DFT results

## LuZrN2 (R-3m)
PBEsol results
electron-phonon resistivity at 300 K: 12.0 μΩ-cm

## Al₂Cu₂NbPd₂Ti (P-4m2, No. 115)
PBEsol results
electron-phonon resistivity at 300 K: 47.4 μΩ-cm

## Al₅PdY (P4/mmm, No. 123), at the lattice parameters of YNiAl₅
PBEsol results
electron-phonon resistivity at 300 K: 9.6 μΩ-cm

## CNV₄ (P-3m1, No. 164)
PBEsol results
electron-phonon resistivity at 300 K: 18.8 μΩ-cm